Al8BiAs7 [#216]
functional: r²SCAN
net magnetic moment μ: 0.0 Bohr magnetons per atom

MgGeAs2 [I-42d]
functional: r²SCAN
volume: 25 Å³/atom

CsBaI3 [#63]
functional: r2SCAN+rVV10
shear modulus G: 5 GPa
tensile modulus: 13 GPa

kieserite (MgSO4·H2O)
functional: HSE
calculated E_g^dir: 7.77 eV

V2Al5Ge5(001) slab [#63]
functional: r²SCAN
remark: on the first side of (001), N next to Al, H to V
E_ads(dissociated NH3, adjacent fragments, r2SCAN): -1.35 eV

NaZnP [#129]
functional: DD-r2SCANH with spin-orbit coupling
energy by which the lowest direct gap exceeds the band gap with the DD-r2SCANH functional: 0.00 eV

MgIr2 [#194]
functional: r²SCAN
volumetric mass density: 14.00 g/cm3
energy above the convex hull of competing phases: 16 meV/atom
E_coh per atom: 5.64 eV/atom
density of states at the Fermi level: 0.73 per eV per atom

Bi3SbTe2 [C2/c]
functional: r2SCAN+rVV10
net magnetic moment μ: 0.0 Bohr magnetons per atom

La2Au17(21-31) slab [#166]
functional: r²SCAN
surface energy: 0.9 J/m2

TaGe [#198]
functional: DFT-LDA
volume: 16 Å³/atom

ZrMoN2 [R-3m]
functional: r²SCAN
net magnetic moment μ: 0.0 Bohr magnetons per atom

Sr16CuCo7Te8O48 [#2]
functional: r2SCAN+U
remark: the magnetic order is undecided
largest atomic magnetic moment: 2.61 μB
μ_0M_s: 0.02 T
energy change from FM to the most stable non-FM ordering: -15 meV per magnetic atom

Ti11ReB24(10-11) slab [#166]
functional: r²SCAN
surface energy: 2.9 J/m2

Cd7ZnTe8 [#216], P(i) center
functional: r2SCAN+rVV10, against HSE06's band edges
donor energy level below the bottom of the conduction band: 0.84 eV
acceptor level above the VBM: 1.01 eV
deepest defect level measured from the nearest band edge: 0.77 eV

Ti2Ni3Ir3 [Pmmm]
functional: r²SCAN
volume: 13 Å³/atom

Ag3BiTe4 [I-42m]
functional: the RPA on formation and cohesion (on r2SCAN's orbitals)
ACFDT-RPA formation energy: 0.05 eV/atom
RPA atomization energy per atom: 2.41 eV/atom

ZnTi4N3 [#194], Sn at infinite dilution
functional: r²SCAN
ΔH_sol(Sn): -1.09 eV
E_sol(Sn) at the solubility limit: -0.86 eV
change in crystal volume on incorporating a single tin impurity: 3.4 Å³

Sb3AsS6 [#26]
functional: r2SCAN+rVV10
chain–chain binding energy E_bind: 418 meV/Å

PtGeTe [P213]
functional: HSE
calculated bandgap: 0.5 eV

orthorhombic lutetium molybdate
functional: HSE
calculated E_g^dir: 5.55 eV

Y4Ge5Si2 [C2221]
functional: r²SCAN
surface energy of the most stable facet and termination: 0.74 J/m2
electron work function for the energetically most favorable surface orientation and termination: 3.94 eV

Sc11InAl12N24 [Pm], (11-1) surface
functional: r²SCAN
surface energy: 1.9 J/m2

Bi2Ru2O7 [Fd-3m]
functional: r²SCAN
remark: the magnetic order is undecided
largest atomic magnetic moment: 0.97 μB
μ_0M_s: 0.00 T
absolute value of the spin polarization at E_F: 0.00 %

VMnCo4Si2 [R-3m]
functional: r²SCAN
bulk modulus B: 232 GPa